DFT results

- rearranged form of bare monoclinic HfO2(001), then modified (O replaced by S: 8.5 per nm²), recoil ejection of HfS from the surface, kick along the outward normal to the group HfS as a whole with ligands that it shared with its neighbours, which has 2 Hf-O, 3 Hf-S and 1 S-Hf bonds to the surface and whose Hf lies 1.38 Å below the highest atom, 1.06 nm² cell at 0 K: r2SCAN molecular dynamics (remark: not checked against measurements; may be off, as the trajectory didn't conserve energy well; it passes close to another atom; the threshold for a recoil of one of its atoms alone could be quite different) threshold recoil energy at which the Hf leaves as HfS2 15.1 eV
- initially bare cubic TaN(100), then modified (N replaced by 3 Cl: 5.2 per nm²), recoil ejection of Cl from the surface, outermost surface Cl, 4-fold coordinated to Ta, kicked straight out along the normal, lateral cell area 0.77 nm², 0 K: r2SCAN molecular dynamics (remark: not checked against measurements; the fragment may still share charge with the slab where its flight was stopped) recoil energy threshold 4.90 eV, recoil threshold in units of the frozen-atom removal energy 1.03
- Cu2O(111) surface without adsorbates, recoil ejection of O from the surface, O bonded to 3 Cu atoms of the slab and 0.01 Å lower than the highest atom, initial velocity along the outward normal, 1.24 nm² supercell, T = 0 K: r2SCAN molecular dynamics (remark: not checked against measurements) recoil energy threshold 7.01 eV, recoil threshold in units of the frozen-atom removal energy 1.05
- clean Ru(0001) surface after addition of 5.3 O/nm², recoil ejection of Ru from the surface, Ru pushed directly away from the surface along its normal, 9 Ru-Ru and 2 Ru-O bonds holding it, 1.21 Å beneath the uppermost atom, 0.76 nm² cell at 0 K: r2SCAN molecular dynamics (remark: this method missed its lab check on differences between elements' cohesive energies; it probably has to squeeze past another atom) recoil energy threshold 10.9 eV, recoil threshold in units of the frozen-atom removal energy 1.25
- initially bare Si(100), with buckled dimers (p(2×2)), then modified (added Br: 13.5 per nm²), recoil ejection of Si2Br5 from the surface, kick along the outward normal to the group Si2Br5 as a whole, which has 1 Si-Si bond to the surface and whose Si lies 3.48 Å below the highest atom, 1.18 nm² cell at 0 K: r2SCAN molecular dynamics (remark: this method missed its lab check on differences between elements' cohesive energies; may be off, as the trajectory didn't conserve energy well; the threshold for a recoil of one of its atoms alone could be quite different) recoil energy threshold 1.88 eV, recoil threshold in units of the frozen-atom removal energy 0.83
- monolayer of MoS2, then modified (added F: 2.9 per nm²), recoil ejection of MoF3S from the surface, kick along the outward normal to the group MoF3S as a whole, which has 1 Mo-S bond to the surface and whose Mo lies 1.57 Å below the highest atom, 1.40 nm² cell at 0 K: r2SCAN molecular dynamics (remark: not checked against measurements; the threshold for a recoil of one of its atoms alone could be quite different) recoil energy threshold 2.24 eV, recoil threshold in units of the frozen-atom removal energy 1.11
- GaN(0001) with 75% of a monolayer of F, counted per top Ga atom, recoil ejection of Ga from the surface, Ga given momentum along the outward surface normal, 3 Ga-N and 2 Ga-F bonds to the rest of the surface, Δz = 1.78 Å below the highest atom, 1.05 nm² cell, 0 K: r2SCAN molecular dynamics (remark: not checked against measurements; it passes close to another atom) recoil energy threshold 14.3 eV, recoil threshold in units of the frozen-atom removal energy 1.36
- clean Al(111) surface after addition of 4.8 F/nm², recoil ejection of AlF from the surface, kick along the outward normal to the group AlF as a whole with ligands that it shared with its neighbours, which has 8 Al-Al and 1 F-Al bonds to the surface and whose Al lies 4.36 Å below the highest atom, 0.83 nm² cell at 0 K: r2SCAN molecular dynamics (remark: this method missed its lab check on differences between elements' cohesive energies; it probably has to squeeze past another atom; the threshold for a recoil of one of its atoms alone could be quite different) recoil energy threshold 5.34 eV, recoil threshold in units of the frozen-atom removal energy 1.05
- initially bare TiN(100), then modified (added H: 11.2 per nm²), recoil ejection of NH3 from the surface, kick along the outward normal to the group NH3 as a whole, which has 1 N-Ti bond to the surface and whose N lies 0.49 Å below the highest atom, 0.71 nm² cell at 0 K: r2SCAN molecular dynamics (remark: not checked against measurements; may be off, as the trajectory didn't conserve energy well; the threshold for a recoil of one of its atoms alone could be quite different) recoil energy threshold 1.12 eV, recoil threshold in units of the frozen-atom removal energy 0.96